Simulation summary

Formula & Method & Remark & Work of separation (WoS) [J m-2] \\
\hline
hexagonal C(0001) on a rock-salt MgO(100) substrate & r²SCAN+rVV10 & this method failed a lab check: work of separation & 0.38 \\